Computed values

1. adsorption system SiOC(CH3)(CHC(CH3)(O)) on iridium (211): rev-vdW-DF2 shortest C–Ir bond length between adsorbate and surface 2.16 Å, shortest O–Ir bond length between adsorbate and surface 2.01 Å, shortest Si–Ir bond length between adsorbate and surface 2.38 Å, longest carbon-carbon bond length in the adsorbate 1.53 Å, largest C-O bond length inside the adsorbate 1.45 Å, O–Si bond length in the adsorbate 1.67 Å